Computed values

At the r²SCAN with half a core hole level, an O atom (neighbours In at 2.06 Å (which has 5 O), In at 2.09 Å (5 O), In at 2.13 Å (5 O)) in amorphous In-Zn-O with In:Zn = 2:1 (quenched structure 8, no defects, broadening of 1 eV, energy axis shifted so the ZnO peak matches experiment) (remark: not checked against measurements; a learned potential made the glass) shows an O K-edge σ_abs at peak 1 of 2 of 0.96 Mb and an O K-edge XAS peak cross-section (peak 2 of 2) of 0.95 Mb.

According to r²SCAN ΔSCF on r²SCAN+rVV10 geometries, a surface Al atom (bonded to 9 Al, and to Zr of the adsorbate; 0.1 Å above the adsorbate-free surface's top heavy atom; one of 2 alike) beside intact adsorbed Zr(NMe2)4 on bare Al(111) (coverage 0.91 per nm²) (remark: its lab check passed, but had no case like this) has an Al 2p3/2 core-level binding energy (CLBE, Fermi-level reference, aligned to one measured peak) of 72.42 eV, a ΔBE(Al 2p3/2) vs. the substrate peak of -0.23 eV, an initial-state component of the Al 2p3/2 binding energy shift with respect to the substrate line of -0.20 eV and an Al 2p3/2 final-state shift vs. the substrate line of -0.03 eV.

At the ωB97M-V/SMD//B3LYP-D4 level, HF2⁻-mediated cleavage of the Si-O bond of Si(OH)3-OH in water (associative attack at 1 molar etchant, with 4 more water molecules included explicitly) (remark: this method missed its lab check) shows a Gibbs free energy of the reactant complex relative to the separated reactants at 25 °C of 6.9 kJ mol⁻¹, a first transition-state free energy with respect to infinitely separated reactants (silicon–fluorine bond formation and hydrogen transfer, 25 °C) of 48.7 kJ mol⁻¹, a Gibbs free energy of the first intermediate (adduct) relative to the separated reactants at 25 °C of 31.6 kJ mol⁻¹, a Gibbs free energy change from the separated reactants to the second intermediate, an adduct, at 25 °C of 19.6 kJ mol⁻¹, a Gibbs energy ΔG of the Si–O bond-breaking transition state TS3 at 25 °C referenced to infinitely separated reactants of 22.0 kJ mol⁻¹ and a relative free energy of the product complex (PC) at 25 °C, with the sum of the isolated reactants set to zero of -3.7 kJ mol⁻¹.

At the r²SCAN+rVV10 level, a freestanding ZrO2 membrane with (100) faces and 6 cation layers, derived from the centrosymmetric Pbcn polymorph (indexing cell: 5.0 × 5.6 × 5.2 Å, surface substitution: O → 2 F, count on each face: 1 per 29 Å² cell) (remark: not checked against measurements; the Pbcn crystal isn't quite a minimum) shows a cation layer 1–2 spacing change vs. bulk (layer 1 at surface, avg. of both sides) of -6.0 %, a cation layer 2–3 spacing change vs. bulk (layer 1 at surface, avg. of both sides) of 3.2 % and a cation layer 3–4 spacing change vs. bulk (layer 1 at surface, avg. of both sides) of -5.0 %.

According to B2GP-PLYP-D3(BJ)//ωB97X-D3(BJ), the gas-phase dissociation LaH(tBu)2 → LaH(tBu) + tBu (remark: not checked against measurements) has a 0 K bond dissociation energy of 2.48 eV.

According to rev-vdW-DF2, CpH adsorbed on Al/Cu-terminated θ-CuAl2(101) has a shortest C–Cu bond length between adsorbate and surface of 2.27 Å, a shortest C–Al bond length between adsorbate and surface of 2.04 Å and a longest C–C bond in the adsorbed species of 1.55 Å.

At the rev-vdW-DF2 level, substitutional Sb at the Ti site 0.8 Å below the Si/Ti-terminated TiSi(210) surface (lattice constants b < c < a, Sb shifts off the site in the relaxed structure) shows a Sb height above the topmost atoms of the clean surface of 0.89 Å, an off-center displacement of Sb of 1.74 Å, a nearest Sb–Si separation of 2.73 Å, a q_Bader(Sb) of -0.04 e and a maximum host-atom displacement of 0.19 Å.

At the HSE06 at r²SCAN's lattice level, a Si–Hf defect pair (Si(Y)–Hf(Y)) in cubic yttrium(III) oxide (charge state 0, C1 symmetry) shows an average distance between the defect Si atom and 3 neighboring O atoms of 1.700 Å.

According to rev-vdW-DF2, the band of the O-H stretch of weakly hydrogen-bonded OH bonded to Hf (2 modes per cell) at the reacting site after the step Mo(CO)6 → Mo(CO)5* + CO on hydroxylated m-HfO2(-111) (2.3 terminal OH and 2.3 μ-OH per nm²) (A_cell = 1.3 nm²) (remark: such values missed their lab check in r2SCAN+rVV10; the product may have lower forms) has an intensity-weighted mean harmonic frequency of 3672 cm-1.

According to LC-ωPBE-D3(BJ)/SMD//B3LYP-D4, the splitting of the silicon model compound Si(OH)3-Si(SiH3)3 at the Si-Si bond by the OH⁻ anion in water (associative attack at 1 molar etchant, with 3 more water molecules included explicitly) (remark: this method missed its lab check; the change with temperature is unreliable) has a log10 of the per-bond transition state theory rate in s⁻¹ at 80 °C in 1 M etchant of 4.5.

At the TASK on r²SCAN geometries level, F-43m InSb containing 4.5×10²⁰ cm⁻³ of Bi_Sb defects (3.12% of Sb sites) (neutral dopants in a periodic supercell, lattice constants fixed at the undoped r2SCAN+rVV10 values, without SOC) (remark: the same calculation in HSE06 missed its lab check) shows a computed doped-minus-undoped band gap difference using the host-like band edges of -0.047 eV.

At the r²SCAN+rVV10 level, a slab model of the orthorhombic Pca21 Hf0.5Zr0.5O2 (010) surface (free-standing, 6 cation layers) (polar axis c, Hf and Zr in alternate planes, 2×1 cell, bare, doped with 1 Ge for Hf per 53 Å² cell, dopants in the second cation layer) (remark: not checked against measurements) shows a Ge solution energy with rutile GeO2 as reactant and monoclinic HfO2 as product of -0.122 eV per Ge and a change in the vacuum level difference across the slab relative to the undoped slab (surface closer to the dopants minus surface farther away) of 0.16 eV.

According to rev-vdW-DF2, the Zr(C2H5)Br3* → Zr(C2H4)Br3* + H* step on Al-terminated D0₂₃-ZrAl3(110) (remark: the barrier may be too low, as DFT didn't follow the whole path) has a C-H bond length in the transition state (breaking bond) of 1.57 Å, a magnitude of the imaginary frequency at the transition state in the rigid-slab approximation of 601 cm-1, a net charge on the adsorbate at the saddle point (Bader partitioning) of -1.22 e and a zero-point energy contribution to the forward activation barrier of -0.12 eV.

According to r²SCAN+rVV10//rev-vdW-DF2, the reaction HCOOH* → COOH* + H* on Mo(321) precovered with 2.7 CH2CHCH2 per nm² (1.11 nm² cell) (remark: the same calculation in rev-vdW-DF2 missed its lab check on clean surfaces' barriers; the barrier may be too high, as the path starts above the reactants' lowest state; any barrier to entering the layer is left out) has an energy of the activated complex relative to the reactant in the gas phase of -1.24 eV.

At the rev-vdW-DF2 level, the reaction (Cp)* → cyclo[CCHCHCHCH]* + H* on Sc/Si-terminated ScSi(010) (axes c < a < b) shows a C-H bond length in the transition state (breaking bond) of 1.59 Å, a magnitude of the imaginary frequency at the transition state in the rigid-slab approximation of 1138 cm-1, a net charge on the adsorbate at the saddle point (Bader partitioning) of -1.31 e and a zero-point energy contribution to the forward activation barrier of -0.19 eV.

At the HISS level, Ti on Si's site with added H near the interface of nitrided SiO2 on the polar faces of 4H-SiC (interface 1 of nitrided SiO2 on Si-face 4H-SiC (0001), 3.1 Å into the 4H-SiC) (remark: one site in one model; a metastable level in HSE06; its depth differs with its charge; not checked against measurements) shows a defect level (+1/0) above EV of 4H-SiC of 1.91 eV and a defect level (0/-1) above EV of 4H-SiC of 1.84 eV.

At the r²SCAN level, In(i) migration in niobium disilicide (space group P6222, #180) (remark: not checked against measurements) shows a migration barrier Em (∥ [001]) of 2.01 eV, a barrier to long-range 3D migration of 2.23 eV and a formation energy of the highest transition state for In migration, referenced to bulk In of 6.69 eV.

According to rev-vdW-DF2, the band of the bend of OH bonded to Si (the higher in wavenumber of 2 such; one mode per cell) at the reacting site before the step O-H* + HfCl4 → O-HfCl3* + HCl on 4H-SiC(0001), with one OH on each top Si atom (1.0 nm² cell) (remark: not checked against measurements; an idealized termination) has a per-cell infrared absorption intensity for light polarized normal to the surface of 330 km/mol.

At the PBEsol on HSE06 geometries level, a La–La defect pair (La(Zr)–La(Zr)) in zircon (ZrSiO4) (charge -1, spin 1/2, about Cs symmetry, nucleus: La with 8 O at 2.27 to 2.49 Å, part of the defect, 2.39 Å from the atom with the most spin) shows a N↑ − N↓ in the atom's Voronoi cell of 0.012 electrons.

At the TASK on r²SCAN geometries level, the 4H polytype of SiC (P6₃mc) in which indium occupies 0.781% of the silicon sites (3.8×10²⁰ dopants per cm³) (neutral dopant in a periodic supercell, hexagonal site with 4 C neighbors, undoped r2SCAN lattice parameters, 3m site symmetry, without SOC) (remark: not checked against measurements; another form is close in energy, and other methods may prefer it; its carriers are neither clearly free nor bound) shows a total magnetization per dopant atom of 0.34 μ_B, a local magnetic moment of In of 0.02 μ_B and a magnetic moment on the ligands of In of 0.09 μ_B.

At the GGA-PBEsol level, W on the Co site at the CSL interface between Si-terminated CoSi2(111) and N-terminated TaN(0001) in the WC structure (one solute per 0.86 nm² of interface, lattice-matched at 7:12 surface cells with a 10.9° twist, mismatch strain of -2.2% and -2.2% taken up by TaN) (remark: not checked against measurements; an idealized interface, with no sites tried inside the TaN; a lower structure may exist; the clean interface may be only metastable) shows a segregation energy from its most stable form, off the lattice sites beside an empty Co site, in bulk CoSi2 (negative if bound) (most stable site) of -2.44 eV.

At the HSE level, a S–Ga defect pair (S(O)–Ga(Si)) in α-quartz silicon dioxide (space group P3221, #154) (charge +2, spin 1/2, about C1 symmetry, nucleus: S with 1 O at 1.58 Å and 1 Si at 2.35 Å, part of the defect and with the most spin) shows a N↑ − N↓ in the atom's Voronoi cell of 0.716 electrons, an atomic s spin population ρs (PAW sphere) of 0.019 electrons, a spin-up minus spin-down p occupation in the atom's PAW sphere of 0.463 electrons and a Nd↑ − Nd↓ in the atom's PAW sphere of 0.007 electrons.

At the HISS level, Al on Ga's site next to Li on Zn's site in InGaZnO4 (space group P2/m) (with its cations ordered, net spin 1 μB at charge 0 and 0 μB at charge -1) (remark: the pair isn't bound at some charges) shows a mass-weighted displacement ΔQ between charge states 0 and -1 of 2.70 amu^½ Å and a largest shift in atomic position between the relaxed 0 and -1 charge states of 0.16 Å.

At the GGA-PBEsol level, one adsorbed V atom on the bare (10-10) surface of AlN (remark: the same calculation in r2SCAN+rVV10 missed its lab check on metal adatoms) shows an E_ads (vs. isolated atom, negative = bound) of -3.604 eV.